{"compound": "HfZrGe2O8", "space_group": "P2", "method": "mBJ", "calculated smallest direct gap [eV]": 4.780}
{"compound": "VSeTe", "system": "2D slab, +3% uniaxial strain along the shortest lattice vector, other dimensions fixed", "method": "DFT (PBE)", "net moment [μB per atom]": 0.3}
{"compound": "Ag3Sn", "space_group": "P-6m2", "system": "at 10 GPa", "method": "WC", "density of states within about 0.2 eV of the Fermi level [states/eV per atom]": 0.257, "mean Fermi velocity [10⁵ m/s]": 12.41}
{"compound": "orthorhombic Ga₃AlP₃Sb", "space_group": "Pmm2", "method": "DFT-LDA", "volume [Å³ per atom]": 22}
{"compound": "cubic V₆RuGe", "space_group": "Pm-3", "method": "MACE-MPA-0 (machine-learned potential)", "volume [Å³ per atom]": 13}
{"compound": "Cd2STe", "space_group": "R-3m", "method": "PET-OMat-S (machine-learned potential)", "energy of formation [eV per atom]": -0.4}
{"compound": "monoclinic Pb₈Cd₂S₅Te₅", "space_group": "Cm", "system": "uniaxially strained by +1% along [100]", "method": "SevenNet-0 (machine-learned potential)", "volume [Å³ per atom]": 31}
{"compound": "orthorhombic Ag₂Bi₂SO₃", "space_group": "Imm2", "system": "constrained to the Na₂Bi₂SO₃ lattice", "method": "r2SCAN+D3(BJ)", "mean distance to the nearest neighbour [Å]": 2.325, "mean distance from the Ag site to its first shell of neighbours [Å]": 2.439}
{"compound": "cubic Sr₂TiSnO₆", "space_group": "Fm-3m", "method": "hybrid DFT (HSE06)", "calculated smallest direct gap [eV]": 4.813}
{"compound": "zinc-blende SnC", "system": "at 4 gigapascals", "method": "GW (G0W0 from PBE)", "calculated smallest direct gap [eV]": 1.242}
{"compound": "Sc4Al3N7", "space_group": "C2/m", "method": "DFT (r2SCAN)", "mean distance from the Al site to its 6 nearest neighbours [Å]": 2.110}
{"compound": "cubic Ba₂NbRuO₆", "space_group": "Fm-3m", "method": "SevenNet-l3i5 (machine-learned potential)", "energy of formation [eV per atom]": -2.3}
{"compound": "magnesite (MgCO₃)", "method": "GW (G0W0 from PBE)", "calculated smallest direct gap [eV]": 8.772}
{"compound": "monoclinic ordered Ge₀.₅Si₀.₅O₂", "space_group": "C2", "system": "biaxial ε∥ = +1.5%, (001) plane", "method": "PET-MAD-S 1.6 (machine-learned potential)", "energy relative to the unstrained cell [meV/atom]": 1.533, "mean in-plane stress, positive in tension [GPa]": 1.068}
{"compound": "W7Mo", "space_group": "P-4m2", "system": "+1% uniaxial strain along [110]", "method": "GFN1-xTB (tight binding)", "volume [Å³ per atom]": 18}
{"compound": "PbSn4Se5", "space_group": "I4/mmm", "system": "+0.75% uniaxial strain along [100]", "method": "PET-OMAD-S (machine-learned potential)", "energy relative to the unstrained cell [meV/atom]": 0.177, "uniaxial stress, positive in tension [GPa]": 0.270}